Simulation summary

a rearranged form of amorphous Si3N4 with F and NH, after replacing 3.4 N per nm² by 3 F each (1.16 nm² cell) was studied in r2SCAN+rVV10 (remark: a rebuilt layer, which a real surface needn't reach; from a provisional projection; one patch of a glass that a learned potential made), where its bond-averaged ICOHP before surface treatment for the retained back bonds to nitrogen of a raised surface silicon atom binding 2 added F equals -8.42 eV and its ICOHP on the modified surface averaged over the intact backbonds to N neighbors of a raised surface Si bearing 2 added F equals -8.27 eV. Within r2SCAN+rVV10, initially bare ZrN(100), after adsorbing 2.4 H per nm² (0.84 nm² cell) (remark: from a provisional projection) is found to have an initial-state average ICOHP of the back bonds to N left unbroken, for surface Zr that gains 1 added H neighbors of -3.69 eV and a bond-averaged ICOHP for intact back bonds from surface Zr with 1 added H to neighboring N, after modification of -3.22 eV.